Simulation summary

[HSE] polar orthorhombic (Pca21) Hf0.5Zr0.5O2 with Ga on 6.25% of the cation sites and F on 3.12% of the anion sites, stress-free, one quasi-random Hf15Zr15Ga2O62F2 cell (remark: not checked against measurements): theoretical electronic band gap (counting any defect levels) = 5.77 eV
[DD-PBE0 on r2SCAN+rVV10 geometries] Ba-alloyed SrTiO3 perovskite with 4 Ba on the Sr sublattice per 8 formula units, one quasi-random cell, (001) film at +1% biaxial strain, space group Ama2 (remark: not checked against measurements; for one orientation of the dopants): theoretical electronic band gap = 3.60 eV
[r2SCAN+rVV10] layered hexagonal Al0.75Sc0.25N alloyed with Ga (8.33% of the cation sublattice), flat layers imposed, in-plane cell vectors of the wurtzite phase's (0001) plane scaled by -2% biaxial strain, one special quasi-random Al32Sc12Ga4N48 cell (remark: the same calculation in HSE06 missed its lab check): theoretical electronic band gap (counting any defect levels) = 2.25 eV
[HSE06 on r2SCAN+rVV10 geometries] Ca-doped m-HfO2 (P21/c), 3.12 cat% Ca, with 1.56% compensating O vacancies, film constrained in plane to the (001) net of the polar phase, biaxially strained by +1%, own lowest-energy orientation, alloy modeled by one Hf31CaO63 SQS (remark: not checked against measurements): theoretical electronic band gap (counting any defect levels) = 5.45 eV
[GGA-PBEsol] monoclinic (P21/c) Hf0.5Zr0.5O2 with Y on 3.12% of the cation sites and Ta on 3.12% of the cation sites, stress-free, one quasi-random Hf15Zr15YTaO64 cell (remark: not checked against measurements): theoretical electronic band gap (counting any defect levels) = 3.57 eV
[HSE06 on r2SCAN+rVV10 geometries] polar orthorhombic (space group No. 29) HfO2 co-substituted with Y (12.5% of cation sites) and Ce (6.25% of cation sites) plus compensating O-site vacancies (3.12% of O sites), zero pressure, one Hf26Y4Ce2O62 SQS (remark: not checked against measurements; the polar phase is strongly distorted): theoretical electronic band gap (counting any defect levels) = 3.51 eV
[r2SCAN+rVV10] Ca-alloyed SrTiO3 perovskite with 4 Ca on the Sr sublattice per 8 formula units, one quasi-random cell, (001) film clamped to the lattice of SrRuO3, space group Pm (remark: not checked against measurements; for one orientation of the dopants): theoretical electronic band gap = 2.53 eV
[HSE06 on r2SCAN+rVV10 geometries] layered hexagonal GaN alloyed with Y (33.3% of the cation sublattice), flat layers imposed, in-plane cell vectors of the wurtzite phase's (0001) plane scaled by +1% biaxial strain, one special quasi-random Ga32Y16N48 cell (remark: this method missed its lab check): theoretical electronic band gap (counting any defect levels) = 2.54 eV